{"compound": "clean NiAl(110) surface", "system": "surface Ni atom (bonded to 6 Al and 4 Ni, and to C of the adsorbate; level with the adsorbate-free surface's top heavy atom) beside reacted CO2 (split into O (on Al and Ni) and CO (on Ni)), coverage 1.08 per nm²", "method": "r2SCAN ΔSCF on r2SCAN+rVV10 geometries", "remark": "its lab check passed, but had no case like this; other products may be lower", "Fermi-referenced Ni 2p3/2 XPS binding energy calibrated to a single measured peak [eV]": 853.71, "nickel 2p3/2 core-electron binding energy shift (ΔCEBE) from the same level in the substrate [eV]": 0.84, "Ni 2p3/2 XPS shift due to initial-state effects, measured from the substrate's own peak [eV]": 0.83, "final-state (screening) contribution to the Ni 2p3/2 binding energy shift from the substrate line [eV]": 0.01}
{"compound": "clean (010) face of orthorhombic NiSi (Pnma, shortest axis b)", "system": "surface Ni atom (bonded to 3 Si, and to N of the adsorbate; 0.2 Å above the adsorbate-free surface's top heavy atom) beside reacted NF3 (split into N (on Ni and Si) and 3 × F (on Si)), coverage 0.89 per nm²", "method": "RPBE ΔSCF on r2SCAN+rVV10 geometries", "remark": "its lab check passed, but had no case like this; the thin slab distorts; the surface is metastable, as it has a lower form; its calibration, in a metal, may not carry over; other products may be lower", "Fermi-referenced Ni 2p3/2 XPS binding energy calibrated to a single measured peak [eV]": 852.58}